{"compound": "β-Si3N4(0001) with 6.0 OH and 6.0 NH per nm²", "system": "etch step (*N)2SiF2 + HF(g) + NH3(g) → (*N)SiF3 + *NH + NH3(g) (HF breaking the Si-N back bond, with NH3 as the proton's relay; once the site has reacted with 1 HF; the site also has a dative bond to *NH2), 1.50 nm² cell", "method": "r2SCAN+rVV10", "remark": "this method missed its lab check on barriers; a higher saddle may lie on the way; a lower path may exist; the saddle covers only a later part of the step; the surface is metastable, as it has a lower form", "transition-state energy (relative to the separated reactants) [eV]": -0.15}
{"compound": "non-crystalline Al2O3 with 7.2 surface OH groups per square nanometer", "system": "reaction O-H* + MoCl5 → O-MoCl4* + HCl at a full inhibitor layer of phenol (bound by phenol + OH* → C6H5O* + H2O; 3.6 per nm²), less one molecule per cell,, slab cell with a surface area of 1.11 nm²", "method": "rev-vdW-DF2//r2SCAN+rVV10", "remark": "not checked against measurements; one patch of a glass that a learned potential made; the slab has a lower form", "transition-state energy (relative to the separated reactants) [eV]": -0.18, "activation barrier (from the adsorbed state) [eV]": 0.92, "shift of the transition-state energy by the inhibitor (inhibited less uninhibited surface, each at its best site) [eV]": 0.83, "reaction energy (from the separated reactants to the adsorbed products) [eV]": -0.69, "reaction energy (from the separated reactants to the separated products) [eV]": -0.58}
{"compound": "non-crystalline SiO2 with 4.1 surface OH groups per square nanometer", "system": "reaction O-H* + Hf(OiPr)4 → O-Hf(OiPr)3* + iPrOH (Hf(OiPr)4 = tetraisopropoxohafnium) at a full inhibitor layer of bis(dimethylamino)dimethylsilane (bound by SiMe2(NMe2)2 + H* → SiC4H12N* + C2H7N; 2.1 per nm²), slab cell with a surface area of 1.45 nm²", "method": "ωB97M-V//r2SCAN+rVV10", "remark": "not checked against measurements; an unconfirmed saddle; one patch of a glass that a learned potential made; the slab has a lower form", "transition-state energy (relative to the separated reactants) [eV]": -0.49, "activation barrier (from the adsorbed state) [eV]": 0.76, "shift of the transition-state energy by the inhibitor (inhibited less uninhibited surface, each at its best site) [eV]": 0.77}
{"compound": "bare Cu(111) slab", "system": "reaction Ta(NMe2)5 → C10H29N5Ta* + H* (by C-H scission; Ta(NMe2)5 = pentakis(dimethylamido)tantalum) at a full inhibitor layer of acetic acid (bound by AcOH → C2H3O2* + ½ H2; 6.7 per nm²), slab cell with a surface area of 1.48 nm²", "method": "r2SCAN+rVV10", "remark": "not checked against measurements; a higher saddle may lie on the way; the inhibitors move aside, over an unknown barrier", "transition-state energy (relative to the separated reactants) [eV]": 2.11, "activation barrier (from the adsorbed state) [eV]": 2.71, "shift of the transition-state energy by the inhibitor (inhibited less uninhibited surface, each at its best site) [eV]": 2.76}
{"compound": "bare W(110)", "system": "reaction [C4H10O3Si]H* + HfCl4 → [C4H10O3Si]HfCl3* + HCl at a full inhibitor layer of butyltrihydroxysilane (bound by Si(nBu)(OH)3 → SiC4H11O3* + ½ H2; 5.4 per nm²), less one molecule per cell,, 1.48 nm² cell", "method": "r2SCAN+rVV10", "remark": "not checked against measurements; from a constrained structure, not a true saddle; the reference layer relaxed to a lower form", "transition-state energy (relative to the separated reactants) [eV]": 0.16, "activation barrier (from the adsorbed state) [eV]": 0.57}
{"compound": "pristine TiN(100)", "system": "reaction [C5H7O2]* + MoOCl4 → Cl* + [C5H7O2]MoOCl3* at a full inhibitor layer of acetylacetone (enol) (bound by Hacac → C5H7O2* + ½ H2; 3.4 per nm²), slab cell with a surface area of 1.78 nm²", "method": "r2SCAN+rVV10", "remark": "not checked against measurements; the top may be a constrained point on the way into the layer", "transition-state energy (relative to the separated reactants) [eV]": -0.56}
{"compound": "bare Ru(0001) slab", "system": "reaction RuO4 → RuO3* + O* at a full inhibitor layer of pivalic acid (bound by tBuCOOH → C5H9O2* + ½ H2; 3.8 per nm²), slab cell with a surface area of 1.57 nm²", "method": "optB88-vdW//r2SCAN+rVV10", "remark": "not checked against measurements; from a constrained structure, not a true saddle; its electronic state is in doubt; the inhibitors move aside, over an unknown barrier", "transition-state energy (relative to the separated reactants) [eV]": -4.14, "activation barrier (from the adsorbed state) [eV]": 0.03, "shift of the transition-state energy by the inhibitor (inhibited less uninhibited surface, each at its best site) [eV]": 0.42}
{"compound": "amorphous HfO2 with 6.7 OH per nm²", "system": "reaction O-H* + Hf(MeCp)2Me(OMe) → O-Hf(MeCp)2Me* + MeOH (Hf(MeCp)2Me(OMe) = methoxo(methyl)bis(methylcyclopentadienyl)hafnium) at a full inhibitor layer of acetylacetone (enol) (bound by Hacac + OH* → C5H7O2* + H2O; 3.3 per nm²), 1.19 nm² cell", "method": "optB88-vdW//r2SCAN+rVV10", "remark": "not checked against measurements; a higher saddle may lie on the way; a lower path may exist; a spectator ligand has slipped on or left its metal; a surface atom is drawn up, over an unknown barrier; an unconfirmed saddle; one patch of a glass that a learned potential made", "transition-state energy (relative to the separated reactants) [eV]": 2.10, "activation barrier (from the adsorbed state) [eV]": 3.10, "shift of the transition-state energy by the inhibitor (inhibited less uninhibited surface, each at its best site) [eV]": 2.86}
{"compound": "hydroxylated m-ZrO2(-111), bridging OH coverage 4.5 nm⁻²", "system": "reaction O-H* + HfCl4 → O-HfCl3* + HCl at a full inhibitor layer of (dimethylamino)trimethylsilane (bound by SiMe3(NMe2) + H* → SiC3H9* + C2H7N; 3.0 per nm²), less one molecule per cell,, slab cell with a surface area of 1.33 nm²", "method": "ωB97M-V//r2SCAN+rVV10", "remark": "not checked against measurements", "transition-state energy (relative to the separated reactants) [eV]": -1.77, "activation barrier (from the adsorbed state) [eV]": 0.83, "shift of the transition-state energy by the inhibitor (inhibited less uninhibited surface, each at its best site) [eV]": 0.63, "reaction energy (from the separated reactants to the adsorbed products) [eV]": -2.17, "reaction energy (from the separated reactants to the separated products) [eV]": -1.89}